DFT results

compound & space group & method & result \\
\hline
Pb3Zn3S2Se4 & P3m1 & PBEsol & hole mass (harmonic mean over directions) 1.224 m_e \\
C4H11NO2Se & Pmn21 & r2SCAN+D3(BJ) & formation energy -0.26 eV per atom \\